First-principles data

With ωB97M-V//ωB97X-D3(BJ), we obtain for the gas-phase reaction HfCp2Cl2 + Si(OH)(CH3)(OSiH3)2 → Hf(OSi(CH3)(OSiH3)2)Cp2Cl + HCl (second reactant: a molecular model of a silanol beside a methyl; surface modeled: a low-k organosilicate) an Eckart-barrier tunneling enhancement factor at the highest saddle point at 100 °C of 1, an Eckart-barrier tunneling enhancement factor at the highest saddle point at 200 °C of 1, an Eckart-barrier tunneling enhancement factor at the highest saddle point at 300 °C of 1 and an Eckart-barrier tunneling enhancement factor at the highest saddle point at 400 °C of 1. With r²SCAN, we obtain for a Ga atom (neighbours O at 1.79, 1.85, 1.86 and 1.94 Å; nearest metal Zn at 2.76 Å; 1.73 Å from the defect) at an O vacancy (charge +2; the missing O was bonded to 2 In and 1 Ga; nearest metals Ga at 1.7 Å, In at 2.5 Å, In at 2.7 Å, Zn at 3.1 Å and In at 3.4 Å) in a-InGaZnO4 (low density, 4.75 g/cc) (remark: such values missed their lab check; a learned potential made the glass) a nuclear quadrupole coupling constant C_Q of ⁷¹Ga of 24.6 MHz and an electric-field-gradient (EFG) asymmetry η of 0.46. Calculations on a defect pair of a P-for-Si substitution and a P-for-Si substitution in beta-Si3N4 (P63/m, no. 176) (charge -1, spin 1/2, about C1 symmetry, nucleus: P with 4 N at 1.54 to 1.70 Å, part of the defect, 4.57 Å from the atom with the most spin) with HSE (remark: this charge is never the stable one; the isotropic part lacks core polarization) yield a ³¹P A-tensor principal component of least magnitude of 0.31 MHz, a middle principal phosphorus-31 HFC value by magnitude of -0.40 MHz and a largest-magnitude principal value of the ³¹P hyperfine tensor of -0.59 MHz. With HSE06 (relaxed in HSE06), we obtain for oxygen interstitial in a-Ga2O3 (at a site where it rests at charge 0 as a peroxide ion, with O bonded to Ga at 1.95 Å, Ga at 1.97 Å, and O bonded to Ga at 1.91 Å, Ga at 2.03 Å, Fermi level at the conduction band minimum, against ½O2) (remark: a learned potential made the glass; not checked against measurements, and a related check on crystals missed; one site in one model) a defect formation energy E^f[X^q] for q = 0 of 1.01 eV, a defect formation energy E^f[X^q] for q = -1 of -0.34 eV and a defect formation energy E^f[X^q] for q = -2 of -2.23 eV.